First-principles data

According to hybrid DFT (HSE06), orthorhombic GaCdSbTe (No. 31) (temperature: 300) has a κL along the highest-κL direction (BTE, HSE06, 300 K) of 7.30 W/m-K, an isotopically pure mean κL at 300 K (HSE06, BTE) of 6.34 W/m-K, a proportion of heat-carrying phonon scattering due to 4-phonon interactions at 300 K (Peierls-Boltzmann equation, HSE06 hybrid functional) of 15.8 %, a Λ at κ_cum/κL = 0.5 (HSE06 phonon BTE, 300 K) of 164.6 nm, a 300 K lattice thermal conductivity (LTC) along a from the Peierls–Boltzmann equation using HSE06 of 7.30 W/m-K and a HSE06 phonon thermal conductivity in the b direction at 300 K from Boltzmann transport theory of 5.22 W/m-K. At the rev-vdW-DF2 level, trigonal magnesium gallium telluride Mg2Ga2Te5 (No. 164) shows an atomic volume of 30.2 Å³/atom. According to DFT (r2SCAN), monoclinic La-Mg-Tl compound La3Mg7Tl4 (No. 12) has a D_calc of 6.30 g/cm³, a decomposition energy (negative if stable) of 10 meV/atom, an E_coh of 2.63 eV per atom and a DOS(EF) of 0.42 per eV per atom. At the HSE06+D3 level, tetragonal ZrOTe (No. 129) shows a theoretical band gap Eg of 1.17 eV. At the DFT (r2SCAN) level, monazite-type CrSrO4 shows a rigidity modulus of 29 GPa and a tensile modulus of 74 GPa. According to DFT (r2SCAN), trigonal MgSr2RaSi2O8 (No. 164) has a r²SCAN fraction of the positive part of CTE(300 K) compensated by modes with γi < 0 of 0.00 %, a fully quasi-harmonic mean linear thermal expansivity at T = 300 K computed with r2SCAN of 13.4 ×10⁻⁶ K⁻¹ and a thermal expansion mismatch (r2SCAN mean αL over 300–1000 K vs. 5 × 10⁻⁶/K) of 8.72 ×10⁻⁶ K⁻¹. According to Meep, on r2SCAN, Sr3Cr2O8 (R-3m) has a wire-grid polarizer extinction ratio at 193 nm of 28.9 dB and a wire-grid polarizer transmittance at 193 nm of 32 %. At the B3LYP level, hexagonal InGaO3 (P63/mmc) shows a theoretical smallest direct gap of 3.58 eV, a theoretical band gap with SOC of 3.38 eV, a D_calc of 6.55 g/cm³ and a decomposition energy (negative if stable) of 29 meV/atom. Experiment gives InGaO3 (β-Ga2O3 type, C2/m) a band gap of 3.3 eV (approximate). At the PBEsol+DMFT at 600 K with no U on the anions, paramagnetic, at long wavelengths level, CoPt3O6 (Cmmm) shows a long-wavelength refractive index from DMFT of 3.606. According to TASK, trigonal Ga2Ca2SeS4 (No. 164) has a theoretical band gap Eg of 1.27 eV. According to strained cells' levels (r2SCAN, without spin-orbit coupling), orthorhombic InMg2PN4 (No. 31) has a hole deformation potential of 2.8 eV. At the DFT (r2SCAN) level, a (3 1 1) slab of cubic Sc-Mg-Zn compound ScMg2Zn (No. 216) shows a surface formation energy of 1.09 J m-2. At the DFT (r2SCAN) level, cubic cesium barium chloride Cs6BaCl8 (No. 225) shows a compression modulus of 12 GPa. At the DFT (r2SCAN) level, monoclinic Y-Ni-Zn-Al compound YNi3ZnAl (No. 10) shows an average interband ε2 from 800 to 2500 nm of 33.3, a mean absorption cross section per unit volume of a small sphere in water at wavelengths from 700 to 1350 nm of 5.4 μm² per μm³ and a mean absorption cross section per unit volume of a small sphere in water at wavelengths from 400 to 700 nm of 22.8 μm² per μm³. At the DFT (r2SCAN) level, orthorhombic manganese iron germanide Mn3FeGe2 (No. 38) shows a D_calc of 7.29 g/cm³, a decomposition energy (negative if stable) of 82 meV/atom, an E_coh of 3.77 eV per atom and a DOS(EF) of 0.43 per eV per atom. At the r2SCAN+U level, LiMnTiO4 (C2/c) shows a rigidity modulus of 67 GPa and a tensile modulus of 170 GPa.